Task: estimate the r2SCAN+rVV10 result for FeNbS5 (P21/m) (300 K).
Answer: frequency below which heat is carried in 100 nm grains (50%) 73 cm-1 and frequency below which heat is carried in 100 nm grains (90%) 214 cm-1

Q: What does r2SCAN meta-GGA give for LiGa(SeO3)2 (I-42d) (at 300 K)?
A: The frequency below which heat is carried in 100 nm grains (50%) is 57 cm-1 and the frequency below which heat is carried in 100 nm grains (90%) is 122 cm-1.

Task: estimate the r2SCAN meta-GGA result for marcasite lithium superoxide (300 K).
Answer: frequency below which heat is carried in 100 nm grains (50%) 136 cm-1 and frequency below which heat is carried in 100 nm grains (90%) 295 cm-1

Q: What does r2SCAN+rVV10 give for Cu2WTe4 (P-42m) (300 K)?
A: The frequency below which heat is carried in 100 nm grains (50%) is 37 cm-1 and the frequency below which heat is carried in 100 nm grains (90%) is 90 cm-1.

Q: What does r2SCAN+rVV10 give for SnGeO3 (R-3) (600 K)?
A: The frequency below which heat is carried in 100 nm grains (50%) is 65 cm-1 and the frequency below which heat is carried in 100 nm grains (90%) is 221 cm-1.

Task: estimate the r2SCAN+U result for ZnCoTi(PO4)3 (R3c) (300 K).
Answer: frequency below which heat is carried in 100 nm grains (50%) 70 cm-1 and frequency below which heat is carried in 100 nm grains (90%) 260 cm-1

Task: estimate the r2SCAN+rVV10 result for CsTmS2 (R-3m) (300 K).
Answer: frequency below which heat is carried in 100 nm grains (50%) 60 cm-1 and frequency below which heat is carried in 100 nm grains (90%) 116 cm-1

Task: estimate the r2SCAN meta-GGA result for SrTiSi2O7 (Cmcm) (300 K).
Answer: frequency below which heat is carried in 100 nm grains (50%) 117 cm-1 and frequency below which heat is carried in 100 nm grains (90%) 441 cm-1

Task: estimate the r2SCAN meta-GGA result for Na3GaS3 (P21/c) (at 300 K).
Answer: frequency below which heat is carried in 100 nm grains (50%) 37 cm-1 and frequency below which heat is carried in 100 nm grains (90%) 171 cm-1

Task: estimate the r2SCAN meta-GGA result for NiAs-type magnesium selenide (P63/mmc) (300 K).
Answer: frequency below which heat is carried in 100 nm grains (50%) 105 cm-1 and frequency below which heat is carried in 100 nm grains (90%) 196 cm-1

Task: estimate the r2SCAN meta-GGA result for Ba3Te2O9 (R-3c) (300 K).
Answer: frequency below which heat is carried in 100 nm grains (50%) 85 cm-1 and frequency below which heat is carried in 100 nm grains (90%) 357 cm-1

Q: What does r2SCAN meta-GGA give for MgZnS2 (Cm) (at 300 K)?
A: The frequency below which heat is carried in 100 nm grains (50%) is 73 cm-1 and the frequency below which heat is carried in 100 nm grains (90%) is 150 cm-1.

Task: estimate the r2SCAN+U result for FeSn(PO4)2 (P21/m) (300 K).
Answer: frequency below which heat is carried in 100 nm grains (50%) 70 cm-1 and frequency below which heat is carried in 100 nm grains (90%) 165 cm-1

Q: What does r2SCAN meta-GGA give for Sr2AgCuO4 (P4/mmm) (at 300 K)?
A: The frequency below which heat is carried in 100 nm grains (50%) is 104 cm-1 and the frequency below which heat is carried in 100 nm grains (90%) is 274 cm-1.

Task: estimate the r2SCAN+rVV10 result for RbMgP (P4/nmm) (300 K).
Answer: frequency below which heat is carried in 100 nm grains (50%) 64 cm-1 and frequency below which heat is carried in 100 nm grains (90%) 236 cm-1

Task: estimate the r2SCAN+U result for CaNiCoF6 (P42nm) (300 K).
Answer: frequency below which heat is carried in 100 nm grains (50%) 88 cm-1 and frequency below which heat is carried in 100 nm grains (90%) 244 cm-1

Q: What does r2SCAN meta-GGA give for zinc metagermanate (ZnGeO3) (C2/c) (300 K)?
A: The frequency below which heat is carried in 100 nm grains (50%) is 71 cm-1 and the frequency below which heat is carried in 100 nm grains (90%) is 258 cm-1.

Q: What does r2SCAN meta-GGA give for lanthanum disilicate (La2Si2O7) (P1) (300 K)?
A: The frequency below which heat is carried in 100 nm grains (50%) is 65 cm-1 and the frequency below which heat is carried in 100 nm grains (90%) is 249 cm-1.

Task: estimate the r2SCAN+U result for Ni2Ge3O8 (C2/m) (600 K).
Answer: frequency below which heat is carried in 100 nm grains (50%) 92 cm-1 and frequency below which heat is carried in 100 nm grains (90%) 273 cm-1

Q: What does r2SCAN+U give for CrV2MoO6 (R3) (600 K)?
A: The frequency below which heat is carried in 100 nm grains (50%) is 112 cm-1 and the frequency below which heat is carried in 100 nm grains (90%) is 252 cm-1.

Q: What does r2SCAN meta-GGA give for YMgAlS4 (Imma) (at 600 K)?
A: The frequency below which heat is carried in 100 nm grains (50%) is 64 cm-1 and the frequency below which heat is carried in 100 nm grains (90%) is 185 cm-1.

Task: estimate the r2SCAN+rVV10 result for Cr4GeTe8 (F-43m) (600 K).
Answer: frequency below which heat is carried in 100 nm grains (50%) 36 cm-1 and frequency below which heat is carried in 100 nm grains (90%) 74 cm-1

Q: What does r2SCAN+rVV10 give for CdSb2 (I4122) (600 K)?
A: The frequency below which heat is carried in 100 nm grains (50%) is 32 cm-1 and the frequency below which heat is carried in 100 nm grains (90%) is 76 cm-1.

Q: What does r2SCAN meta-GGA give for scheelite-type hafnium silicate (600 K)?
A: The frequency below which heat is carried in 100 nm grains (50%) is 100 cm-1 and the frequency below which heat is carried in 100 nm grains (90%) is 474 cm-1.